Computed values

At the DFT (r2SCAN) level, tetragonal InSc<sub>2</sub>YN<sub>4</sub> [I-4m2] (biaxial ε<sub>∥</sub> = -0.75%, (001) plane) shows a lattice constant a of 4.621 Å, a lattice constant c of 9.325 Å, a density of 5.833 g/cm³, a mean distance to the nearest neighbour of 2.255 Å, a shortest distance from Y to its first shell of neighbours of 2.313 Å and a longest distance from Y to its first shell of neighbours of 2.414 Å. At the PBE+D3(BJ) level, hexagonal Ga<sub>2</sub>SeS [P-6m2] shows a lattice constant a of 3.682 Å, a lattice constant c of 15.61 Å, a density of 4.538 g/cm³, a mean distance to the nearest neighbour of 2.407 Å, a shortest distance from S to its first shell of neighbours of 2.369 Å and a longest distance from S to its first shell of neighbours of 2.369 Å. At the DFT-PBE level, monoclinic Ga<sub>2</sub>O<sub>3</sub> (+1% [010] uniaxial strain) shows a lattice constant a of 12.40 Å, a lattice constant b of 3.119 Å, a lattice constant c of 5.886 Å, a density of 5.632 g/cm³, a mean distance to the nearest neighbour of 1.891 Å and a shortest distance from O to its first shell of neighbours of 1.860 Å. As measured, Ga2O3 (C2/m) has a = 4.982, c = 13.433 Å (298 K, on the paper's own axes). As measured, unstrained Ga2O3 (beta, C2/m) has a density of 5.88 g/cm³. According to DFT-PBEsol, trigonal AlGa<sub>2</sub>BN<sub>4</sub> [P3m1] has a lattice constant a of 3.030 Å, a lattice constant c of 9.863 Å, a density of 4.939 g/cm³ and a mean distance to the nearest neighbour of 1.783 Å. At the DFT-PBEsol level, a 2D form of Ga<sub>2</sub>SbAsSe<sub>3</sub>Te<sub>3</sub> shows a lattice constant a of 4.040 Å, a lattice constant b of 6.872 Å, a mean distance to the nearest neighbour of 2.543 Å and a height between the outermost atoms of 7.009 Å. According to DFT-PBE, trigonal Al<sub>5</sub>GaN<sub>6</sub> [P31m] has a lattice constant a of 5.442 Å, a lattice constant c of 5.061 Å, a density of 3.693 g/cm³, a mean distance to the nearest neighbour of 1.907 Å, a shortest distance from N to its first shell of neighbours of 1.894 Å and a longest distance from N to its first shell of neighbours of 1.983 Å. At the DFT-PBE level, monoclinic NiFe<sub>3</sub>As<sub>8</sub> [P2/m] shows a lattice constant a of 5.262 Å, a lattice constant b of 2.976 Å, a lattice constant c of 11.95 Å and a β of the conventional cell of 90.00 °. According to DFT-PBEsol, Ge5Si2C [P3m1] (-1.5% uniaxial strain along [11-20]) has a lattice constant a of 3.781 Å, a lattice constant c of 12.56 Å, a density of 4.653 g/cm³, a mean distance to the nearest neighbour of 2.251 Å, a shortest distance from C to its first shell of neighbours of 2.013 Å and a longest distance from C to its first shell of neighbours of 2.271 Å. According to r2SCAN+D3(BJ), SnMgO2 [P4mm] has a lattice constant a of 3.815 Å, a lattice constant c of 4.735 Å, a density of 4.218 g/cm³ and a mean distance to the nearest neighbour of 2.035 Å. At the DFT-PBEsol level, D023 ZrAl3 [I4/mmm] shows a lattice constant a of 3.986 Å, a lattice constant c of 17.19 Å, a density of 4.187 g/cm³ and a mean distance to the nearest neighbour of 2.820 Å. Measurements on it find a = 4.011, c = 17.32 Å (ZrAl3 type (DO23)) and a density of 4.098 g/cm³ (X-ray density). At the DFT-PBE level, trigonal Al<sub>2</sub>NP [P3m1] (pressure: 10 GPa) shows a lattice constant a of 3.405 Å, a lattice constant c of 11.27 Å, a density of 2.902 g/cm³, a mean distance to the nearest neighbour of 2.016 Å, a shortest distance from N to its first shell of neighbours of 1.860 Å and a longest distance from N to its first shell of neighbours of 2.015 Å. At the DFT-PBEsol level, tetragonal CoMnSr<sub>2</sub>O<sub>6</sub> [P4/mmm] (-1% [110] uniaxial strain) shows a lattice constant a of 5.368 Å, a lattice constant c of 3.737 Å, a density of 5.939 g/cm³, a mean distance to the nearest neighbour of 2.031 Å, a shortest distance from Co to its first shell of neighbours of 1.868 Å and a longest distance from Co to its first shell of neighbours of 1.929 Å.